Computed values

(211) cleavage of aluminum (Al) (space group Fm-3m) (bulk interplanar distance at the cut d = 0.81 Å) was studied in r2SCAN, where its traction at a rigid opening displacement of 0.15 Å equals 7.75 GPa, its traction at a rigid opening displacement of 0.3 Å equals 12.0 GPa, its traction at a rigid opening displacement of 0.45 Å equals 13.9 GPa, its traction at a rigid opening displacement of 0.54 Å equals 14.2 GPa, its traction at a rigid opening displacement of 0.6 Å equals 14.1 GPa and its traction at a rigid opening displacement of 0.8 Å equals 12.8 GPa.
Within r2SCAN, cleavage fracture along a (110) sheet of H_i defects in gallium arsenide (GaAs) (space group F-43m) (H sheet density 8.8 nm⁻² (2 per primitive in-plane cell), no net charge, cleaved between atomic layers 2.00 Å apart, mixed Ga/As termination on each side) (remark: the guests' form in the crystal is probably only metastable) is found to have a traction at a rigid opening displacement of 2.2 Å of 2.74 GPa.
Within r2SCAN, (111) cleavage of sodium chloride (NaCl) (space group Fm-3m) (split across an interplanar gap of 1.62 Å, exposing sodium on one face and chlorine on the opposite face) is found to have a traction at a rigid opening displacement of 1.4 Å of 12.4 GPa, a traction at a rigid opening displacement of 1.47 Å of 12.3 GPa, a traction at a rigid opening displacement of 1.9 Å of 11.6 GPa, a traction at a rigid opening displacement of 2.6 Å of 8.07 GPa and a traction at a rigid opening displacement of 3.6 Å of 3.20 GPa.
(100) cleavage of rhodium (Rh) (space group Fm-3m) (bulk interplanar distance at the cut d = 1.90 Å) was studied in r2SCAN, where its traction at a rigid opening displacement of 0.15 Å equals 20.6 GPa, its traction at a rigid opening displacement of 0.3 Å equals 31.6 GPa, its traction at a rigid opening displacement of 0.45 Å equals 36.0 GPa, its traction at a rigid opening displacement of 0.54 Å equals 36.5 GPa, its traction at a rigid opening displacement of 0.6 Å equals 36.3 GPa and its traction at a rigid opening displacement of 0.8 Å equals 33.2 GPa.